Calculated properties

crystal; space group; case; theory; remark; result
two-atom system of uncharged Ti and Sr in free space; -; lowest electronic state found, head-on collision, by centre-of-mass energy; scalar-relativistic CCSD(T); "not checked against measurements; less sure, as one determinant describes the pair poorly"; "distance of closest approach (at 1 eV) 2.594 Å; distance of closest approach (at 3 eV) 2.048 Å"
gas-phase dissociation Sn(vinyl)4⁺ → Sn(vinyl)3⁺ + C2H3; -; -; ωB97M-V//ωB97X-D3(BJ); not checked against measurements; dissociation energy at 0 K 0.87 eV
amorphous WO3 with 4.1 OH per nm² (a model of tungsten's native oxide); -; tetraisopropoxohafnium adsorbed, 1.46 nm² cell; transition-state theory on ωB97M-V//r²SCAN+rVV10; "not checked against measurements; one patch of a glass that a learned potential made"; "Arrhenius activation energy of molecular desorption (250 °C) 2.31 eV; log10 of the rate constant of molecular desorption in s⁻¹ (150 °C) -4.5; log10 of the rate constant of molecular desorption in s⁻¹ (250 °C) 0.8; log10 of the rate constant of molecular desorption in s⁻¹ (350 °C) 4.4; log10 of the rate constant of molecular desorption in s⁻¹ (450 °C) 6.9"
nickel monosilicide (NiSi); Pnma; free-standing (010) slab, 2.34 nm thick,, 14 atomic layers; RPBE on rescaled r²SCAN geometries; this method missed its lab check on elements' work functions; work function 4.66 eV